Relaxed structures from a DFT study of BN (P63mc); wurtzite structure, in shear on (0001) along [2-1-10]

They can include metastable forms, forms that only their symmetry keeps from distorting, and reference structures, such as a clean host or a free molecule. Many lattices were held, and may come from another functional.

The crystal (BN), relaxed in r2SCAN with its shear strain held at 1.4% and its other strains free:
{"group": "Cc", "cell": {"a": 2.544, "b": 4.406, "c": 4.209, "beta": 90.8}, "sites": [["B", "4a", 0.4998, 0.1666, 0.9988], ["N", "4a", 0.0002, 0.3333, 0.1242]]}

The crystal (BN), relaxed in r2SCAN with its shear strain held at 3.5% and its other strains free:
{"group": "Cc", "cell": {"a": 2.543, "b": 4.407, "c": 4.213, "beta": 92.0}, "sites": [["B", "4a", 0.4995, 0.1667, 0.9988], ["N", "4a", 0.0005, 0.3336, 0.1242]]}

The crystal (BN), relaxed in r2SCAN with its shear strain held at 7% and its other strains free:
{"group": "Cc", "cell": {"a": 2.541, "b": 4.411, "c": 4.224, "beta": 94.0}, "sites": [["B", "4a", 0.001, 0.3332, 0.5013], ["N", "4a", 0.499, 0.1656, 0.3757]]}

The crystal (BN), relaxed in r2SCAN with its shear strain held at 10.5% and its other strains free:
{"group": "Cc", "cell": {"a": 2.537, "b": 4.417, "c": 4.243, "beta": 95.98}, "sites": [["B", "4a", 0.0016, 0.3331, 0.5014], ["N", "4a", 0.4984, 0.1643, 0.3756]]}

The crystal (BN), relaxed in r2SCAN with its shear strain held at 14% and its other strains free:
{"group": "Cc", "cell": {"a": 2.532, "b": 4.423, "c": 4.27, "beta": 97.93}, "sites": [["B", "4a", 0.4979, 0.1671, 0.9984], ["N", "4a", 0.0021, 0.3375, 0.1246]]}

The crystal (BN), relaxed in r2SCAN with its shear strain held at 17.5% and its other strains free:
{"group": "Cc", "cell": {"a": 2.526, "b": 4.431, "c": 4.304, "beta": 99.85}, "sites": [["B", "4a", 0.4974, 0.1672, 0.9983], ["N", "4a", 0.0026, 0.3397, 0.1247]]}

The crystal (BN), relaxed in r2SCAN with its shear strain held at 21% and its other strains free:
{"group": "Cc", "cell": {"a": 2.519, "b": 4.44, "c": 4.345, "beta": 101.74}, "sites": [["B", "4a", 0.4969, 0.1674, 0.9983], ["N", "4a", 0.0031, 0.3422, 0.1247]]}

The crystal (BN), relaxed in r2SCAN with its shear strain held at 24.5% and its other strains free:
{"group": "Cc", "cell": {"a": 2.513, "b": 4.45, "c": 4.393, "beta": 103.57}, "sites": [["B", "4a", 0.4963, 0.1676, 0.9984], ["N", "4a", 0.0037, 0.3448, 0.1246]]}

The crystal (BN), relaxed in r2SCAN with its shear strain held at 28.88% and its other strains free:
{"group": "Cc", "cell": {"a": 2.498, "b": 4.454, "c": 4.488, "beta": 105.71}, "sites": [["B", "4a", 0.0062, 0.3309, 0.4988], ["N", "4a", 0.4938, 0.1521, 0.3782]]}

The crystal (BN), relaxed in r2SCAN with its shear strain held at 28% and its other strains free:
{"group": "Cc", "cell": {"a": 2.502, "b": 4.455, "c": 4.467, "beta": 105.3}, "sites": [["B", "4a", 0.4944, 0.1687, 0.0004], ["N", "4a", 0.0056, 0.3473, 0.1226]]}

The crystal (BN), relaxed in r2SCAN with its shear strain held at 28.44% and its other strains free:
{"group": "Cc", "cell": {"a": 2.499, "b": 4.453, "c": 4.484, "beta": 105.48}, "sites": [["B", "4a", 0.4938, 0.1691, 0.0013], ["N", "4a", 0.0062, 0.3475, 0.1217]]}

The crystal (BN), relaxed in PBEsol with its shear strain held at 1.4% and its other strains free:
{"group": "Cc", "cell": {"a": 2.541, "b": 4.402, "c": 4.205, "beta": 90.8}, "sites": [["B", "4a", 0.4997, 0.1666, 0.9987], ["N", "4a", 0.0003, 0.3334, 0.1243]]}

The crystal (BN), relaxed in PBEsol with its shear strain held at 3.5% and its other strains free:
{"group": "Cc", "cell": {"a": 2.541, "b": 4.403, "c": 4.208, "beta": 92.0}, "sites": [["B", "4a", 0.4992, 0.1667, 0.9987], ["N", "4a", 0.0008, 0.3336, 0.1243]]}

The crystal (BN), relaxed in PBEsol with its shear strain held at 7% and its other strains free:
{"group": "Cc", "cell": {"a": 2.538, "b": 4.406, "c": 4.219, "beta": 94.0}, "sites": [["B", "4a", 0.0016, 0.3332, 0.5014], ["N", "4a", 0.4984, 0.1656, 0.3756]]}

The crystal (BN), relaxed in PBEsol with its shear strain held at 10.5% and its other strains free:
{"group": "Cc", "cell": {"a": 2.534, "b": 4.412, "c": 4.237, "beta": 95.98}, "sites": [["B", "4a", 0.4976, 0.167, 0.9984], ["N", "4a", 0.0024, 0.3358, 0.1246]]}

The crystal (BN), relaxed in PBEsol with its shear strain held at 14% and its other strains free:
{"group": "Cc", "cell": {"a": 2.528, "b": 4.42, "c": 4.262, "beta": 97.94}, "sites": [["B", "4a", 0.4967, 0.1673, 0.9982], ["N", "4a", 0.0033, 0.3376, 0.1248]]}

The crystal (BN), relaxed in PBEsol with its shear strain held at 17.5% and its other strains free:
{"group": "Cc", "cell": {"a": 2.521, "b": 4.428, "c": 4.294, "beta": 99.87}, "sites": [["B", "4a", 0.0041, 0.3324, 0.502], ["N", "4a", 0.4959, 0.1602, 0.375]]}

The crystal (BN), relaxed in PBEsol with its shear strain held at 21% and its other strains free:
{"group": "Cc", "cell": {"a": 2.514, "b": 4.438, "c": 4.333, "beta": 101.76}, "sites": [["B", "4a", 0.005, 0.3321, 0.5022], ["N", "4a", 0.495, 0.1578, 0.3748]]}

The crystal (BN), relaxed in PBEsol with its shear strain held at 24.5% and its other strains free:
{"group": "Cc", "cell": {"a": 2.506, "b": 4.448, "c": 4.378, "beta": 103.61}, "sites": [["B", "4a", 0.494, 0.1683, 0.9978], ["N", "4a", 0.006, 0.3449, 0.1252]]}

The crystal (BN), relaxed in PBEsol with its shear strain held at 28% and its other strains free:
{"group": "Cc", "cell": {"a": 2.497, "b": 4.459, "c": 4.431, "beta": 105.41}, "sites": [["B", "4a", 0.493, 0.1687, 0.9979], ["N", "4a", 0.007, 0.3477, 0.1251]]}

The crystal (BN), relaxed in PBEsol with its shear strain held at 29.75% and its other strains free:
{"group": "Cc", "cell": {"a": 2.491, "b": 4.459, "c": 4.469, "beta": 106.11}, "sites": [["B", "4a", 0.242, 0.0803, 0.0006], ["N", "4a", 0.135, 0.4011, 0.8764]]}

The crystal (BN), relaxed in PBEsol with its shear strain held at 30.63% and its other strains free:
{"group": "Cc", "cell": {"a": 2.487, "b": 4.458, "c": 4.476, "beta": 105.54}, "sites": [["B", "4a", 0.2396, 0.0796, 0.9992], ["N", "4a", 0.1374, 0.4004, 0.8778]]}

The crystal (BN), relaxed in RPBE with the lattice free:
{"group": "P6_3mc", "cell": {"a": 2.568, "c": 4.245}, "sites": [["B", "2b", "1/3", "2/3", 0.0011], ["N", "2b", "1/3", "2/3", 0.3759]]}

The crystal (BN), relaxed in RPBE with its shear strain held at 1.4% and its other strains free:
{"group": "Cc", "cell": {"a": 2.568, "b": 4.448, "c": 4.246, "beta": 90.8}, "sites": [["B", "4a", 0.0002, 0.3334, 0.5011], ["N", "4a", 0.4998, 0.1667, 0.3759]]}

The crystal (BN), relaxed in RPBE with its shear strain held at 3.5% and its other strains free:
{"group": "Cc", "cell": {"a": 2.567, "b": 4.448, "c": 4.249, "beta": 92.0}, "sites": [["B", "4a", 0.0006, 0.3333, 0.5012], ["N", "4a", 0.4994, 0.1664, 0.3758]]}

The crystal (BN), relaxed in RPBE with its shear strain held at 7% and its other strains free:
{"group": "Cc", "cell": {"a": 2.564, "b": 4.452, "c": 4.261, "beta": 94.0}, "sites": [["B", "4a", 0.4988, 0.1667, 0.9987], ["N", "4a", 0.0012, 0.3343, 0.1243]]}

The crystal (BN), relaxed in RPBE with its shear strain held at 10.5% and its other strains free:
{"group": "Cc", "cell": {"a": 2.56, "b": 4.457, "c": 4.281, "beta": 95.98}, "sites": [["B", "4a", 0.4982, 0.1669, 0.9986], ["N", "4a", 0.0018, 0.3358, 0.1244]]}

The crystal (BN), relaxed in RPBE with its shear strain held at 14% and its other strains free:
{"group": "Cc", "cell": {"a": 2.555, "b": 4.464, "c": 4.307, "beta": 97.93}, "sites": [["B", "4a", 0.4977, 0.1672, 0.9984], ["N", "4a", 0.0023, 0.3376, 0.1246]]}

The crystal (BN), relaxed in RPBE with its shear strain held at 17.5% and its other strains free:
{"group": "Cc", "cell": {"a": 2.549, "b": 4.472, "c": 4.34, "beta": 99.86}, "sites": [["B", "4a", 0.4971, 0.1673, 0.9983], ["N", "4a", 0.0029, 0.3396, 0.1247]]}

The crystal (BN), relaxed in RPBE with its shear strain held at 21% and its other strains free:
{"group": "Cc", "cell": {"a": 2.542, "b": 4.481, "c": 4.381, "beta": 101.74}, "sites": [["B", "4a", 0.4965, 0.1675, 0.9982], ["N", "4a", 0.0035, 0.3421, 0.1248]]}

The crystal (BN), relaxed in RPBE with its shear strain held at 24.5% and its other strains free:
{"group": "Cc", "cell": {"a": 2.535, "b": 4.491, "c": 4.43, "beta": 103.58}, "sites": [["B", "4a", 0.4958, 0.1677, 0.9983], ["N", "4a", 0.0042, 0.3447, 0.1247]]}

The crystal (BN), relaxed in RPBE with its shear strain held at 29.32% and its other strains free:
{"group": "Cc", "cell": {"a": 2.518, "b": 4.496, "c": 4.537, "beta": 105.92}, "sites": [["B", "4a", 0.4926, 0.1696, 0.0015], ["N", "4a", 0.0074, 0.3481, 0.1215]]}

The crystal (BN), relaxed in RPBE with its shear strain held at 28.88% and its other strains free:
{"group": "Cc", "cell": {"a": 2.52, "b": 4.495, "c": 4.527, "beta": 105.71}, "sites": [["B", "4a", 0.493, 0.1694, 0.0012], ["N", "4a", 0.007, 0.3478, 0.1218]]}

The crystal (BN), relaxed in RPBE with its shear strain held at 28% and its other strains free:
{"group": "Cc", "cell": {"a": 2.524, "b": 4.496, "c": 4.502, "beta": 105.31}, "sites": [["B", "4a", 0.4938, 0.1688, 0.0001], ["N", "4a", 0.0062, 0.3472, 0.1229]]}
